First-principles data

## Ta2V0.25Fe0.75O6 (P42/mnm), chemically disordered alloy
r2SCAN+U results
mean absolute spin magnetic moment within Fe atomic spheres: 3.49 μ_B
mean absolute spin magnetic moment within V atomic spheres: 2.15 μ_B

## BaCa2Si3O9 (P-1), N on O's site, site 2i at 0.14 0.86 0.35, in the growth that favours it most
r2SCAN with HSE06 band edges results
formation energy in the +2 charge state with the Fermi level at the valence band maximum: 0.46 eV
formation energy in the 0 charge state with the Fermi level at the valence band maximum: 2.16 eV
formation energy in the -1 charge state with the Fermi level at the valence band maximum: 4.27 eV